Calculated properties

ZnSiN2 in No. 156 / DFT-PBE / stiffness matrix element C13: 78.05 GPa / stiffness matrix element C33: 369.2 GPa / stiffness matrix element C44: 72.43 GPa / polycrystalline Poisson's ratio ν (Hill average): 0.269 / isotropic aggregate VP: 7.867 km/s / aggregate shear-wave velocity VS: 4.424 km/s